Crystal  Case  Method  Remark  Result
multilayer MoSe₂ (layers: 7, stacking: AbA BcB CaC AbA BcB CaC AbA)  atomic planes listed from the bottom, A/B/C for anions and a/b/c for cations  optB86b-vdW  not checked against measurements; sensitive to the choice of valence shells  interlayer binding energy (per interface) 24.98 meV/Å²
a bilayer of GaSe-type Ga2SeTe (Se-Ga-Ga-Te from the bottom) on ZrSe2 sliding from AbC AccA to AbC BaaB stacking  sites lettered from the bottom, anions in capitals, strained to a common lattice  optB86b-vdW  not checked against measurements; rough, as the gap is nearly or fully closed; sensitive to the choice of valence shells  interlayer binding energy (in AbC AccA stacking) 20.15 meV/Å²; sliding barrier (out of AbC AccA stacking) 22.05 meV per unit cell; sliding barrier per area (out of AbC AccA stacking) 1.719 meV/Å²; sliding barrier (out of AbC BaaB stacking) 8.85 meV per unit cell; peak interlayer shear stress (out of AbC AccA stacking) 343 MPa
0°-aligned MgCl₂-on-ZrS₂ heterobilayer shifting laterally from AbC AbC to AbC BcA registry  stacking notation starts at the bottom, capitals mark anions, common in-plane lattice imposed on the layers  optB86b-vdW  not checked against measurements; this method probably binds layers somewhat too strongly  interlayer binding energy (in AbC AbC stacking) 18.07 meV/Å²; sliding barrier (out of AbC AbC stacking) 16.16 meV per unit cell; sliding barrier per area (out of AbC AbC stacking) 1.405 meV/Å²; sliding barrier (out of AbC BcA stacking) 6.43 meV per unit cell
bilayer of GaSe-type GaInS2 (S-Ga-In-S from the bottom) on PtSe2 sliding from AbC AccA to AbC BaaB stacking  stacking notation starts at the bottom, capitals mark anions, common in-plane lattice imposed on the layers  r²SCAN+rVV10  not checked against measurements  interlayer binding energy (in AbC BaaB stacking) 16.73 meV/Å²; sliding barrier (out of AbC BaaB stacking) 19.41 meV per unit cell; sliding barrier per area (out of AbC BaaB stacking) 1.639 meV/Å²; sliding barrier (out of AbC AccA stacking) 16.93 meV per unit cell
PtSSe (S-Pt-Se from the bottom) on PtS₂ bilayer sliding from AbC AbC to AbC BcA stacking  stacking notation starts at the bottom, capitals mark anions, common in-plane lattice imposed on the layers  LDA  not checked against measurements; the LDA lacks long-range dispersion  interlayer binding energy (in AbC AbC stacking) 22.90 meV/Å²
antiparallel-stacked CdBr₂ bilayer (interlayer sliding, AbC AcB → AbC BaC)  atomic planes listed from the bottom, A/B/C for anions and a/b/c for cations  LDA  not checked against measurements; the LDA lacks long-range dispersion  interlayer binding energy 7.56 meV/Å²
AbA/BcB/AbA/CaC/AbA-stacked 5-layer WS₂  atomic planes listed from the bottom, A/B/C for anions and a/b/c for cations  rev-vdW-DF2  not checked against measurements; this method probably binds layers somewhat too strongly  interlayer binding energy (per interface) 22.54 meV/Å²
4L GaS (AbbA/BccB/AbbA/BaaB)  atomic planes listed from the bottom, A/B/C for anions and a/b/c for cations  rev-vdW-DF2  not checked against measurements; this method probably binds layers somewhat too strongly  interlayer binding energy (per interface) 15.85 meV/Å²
a bilayer of PtSSe (S-Pt-Se from the bottom) on HfS2 sliding from AbC AcB to AbC BaC stacking  sites lettered from the bottom, anions in capitals, strained to a common lattice  r²SCAN+rVV10  not checked against measurements  interlayer binding energy (in AbC AcB stacking) 17.93 meV/Å²; sliding barrier (out of AbC AcB stacking) 20.24 meV per unit cell; sliding barrier per area (out of AbC AcB stacking) 1.787 meV/Å²; sliding barrier (out of AbC BaC stacking) 11.14 meV per unit cell; peak interlayer shear stress (out of AbC AcB stacking) 389 MPa
stack of 5 MoS₂ monolayers in AbA BcB CaC BcB AbA order  atomic planes listed from the bottom, A/B/C for anions and a/b/c for cations  rev-vdW-DF2  not checked against measurements; this method probably binds layers somewhat too strongly  interlayer binding energy (per interface) 22.66 meV/Å²
bilayer α-In₂Se₃-type Ga₂Te₃ with neither fourfold side at the interface, sliding from AbBcA BaCcB to AbBcA CbAaC stacking  atomic planes listed from the bottom, A/B/C for anions and a/b/c for cations  rev-vdW-DF2  not checked against measurements; rough, as the gap is nearly or fully closed; a layer's own planes slip at some shifts, so it may keep its form only by symmetry; sensitive to the choice of valence shells  interlayer binding energy 20.13 meV/Å²
monolayer HfS₂ supported by a polar CuGaP₂Se₆ monolayer  √3×√3 supercell stacked on 1×1 with a 30° rotation, lattice mismatch taken up by the polar layer, whose dipole points away from the HfS₂ on its side without Cu  r²SCAN+rVV10  not checked against measurements  interlayer binding energy 16.88 meV/Å²; interlayer spacing between the facing atomic planes 3.180 Å; electrostatic potential step (vacuum above minus below) -0.427 V; electron transfer from the polar layer to HfS2 2.25 ×10¹² cm⁻²
parallel bilayer of CdI2-type ZnBr2 on GaSe sliding from AbbA BcA to AbbA CaB stacking  stacking notation starts at the bottom, capitals mark anions, common in-plane lattice imposed on the layers  optB86b-vdW  not checked against measurements; sensitive to the choice of valence shells  interlayer binding energy (in AbbA BcA stacking) 17.54 meV/Å²; sliding barrier (out of AbbA BcA stacking) 13.15 meV per unit cell; sliding barrier per area (out of AbbA BcA stacking) 1.075 meV/Å²; sliding barrier (out of AbbA CaB stacking) 12.01 meV per unit cell; peak interlayer shear stress (out of AbbA BcA stacking) 240 MPa
single WSe₂ layer (BcB) between a lower MoSe₂ layer (AbA) and an upper MoSe₂ layer (CaC)  stacking notation starts at the bottom, capitals mark anions, common in-plane lattice imposed on the layers  rev-vdW-DF2  not checked against measurements; sensitive to the choice of valence shells  interlayer binding energy (per interface) 22.44 meV/Å²
antiparallel vdW heterojunction of 1L MgBr₂ on 1L ZrSe₂ during interlayer slip from AbC-AcB to AbC-BaC  stacking notation starts at the bottom, capitals mark anions, common in-plane lattice imposed on the layers  optB86b-vdW  not checked against measurements; sensitive to the choice of valence shells  interlayer binding energy (in AbC AcB stacking) 18.37 meV/Å²; sliding barrier (out of AbC AcB stacking) 17.07 meV per unit cell; sliding barrier per area (out of AbC AcB stacking) 1.375 meV/Å²; sliding barrier (out of AbC BaC stacking) 7.75 meV per unit cell; peak interlayer shear stress (out of AbC AcB stacking) 288 MPa
6-layer stack of BN in Ab Ca Ab Ca Ab Bc stacking  atomic planes listed from the bottom, A/B/C for anions and a/b/c for cations  r²SCAN+rVV10  not checked against measurements  interlayer binding energy (per interface) 21.72 meV/Å²